gallium mononitride, As-for-N substitution neighboring an As-for-N substitution (AsN–AsN), charge +1, spin 1/2, about Cs symmetry, nucleus: Ga with 3 N at 1.92 Å and 1 As at 2.34 Å, 2.34 Å from the atom with the most spin, mean of 2 alike by r2SCAN on HSE06 geometries => quadrupole coupling eQVzz/h of ⁶⁹Ga 26.1 MHz, net spin on the atom (in its Voronoi cell) 0.066 electrons